Calculated properties

According to r2SCAN meta-GGA, monoclinic Pd8ZnSb2 in C2/m, No. 12 has a Pd 4d orbital occupancy per atom of 9.4, an occupied Pd 4d band center relative to the Fermi level of -2.77 eV, a Zn 3d orbital occupancy per atom of 10, an occupied Zn 3d band center relative to the Fermi level of -6.98 eV, a Sb 5s orbital occupancy per atom of 1.5 and an occupied Sb 5s band center relative to the Fermi level of -10.24 eV.